crystal; space group; theory; energy of formation [eV/atom]
Al₅InP₂As₄; P3m1, trigonal; r²SCAN; -0.6